Simulation summary

Formula & Space group & Case & Functional & 50% thermal conductivity accumulation frequency at 100 nm grain size [cm^-1] & 90% thermal conductivity accumulation frequency at 100 nm grain size [cm^-1] \\
\hline
β-Li$_{3}$AsO$_{4}$ & - & at 300 K & r²SCAN & 107 & 277 \\
ScVSbO6 & C2/c & at 600 K & r2SCAN+U & 88 & 269 \\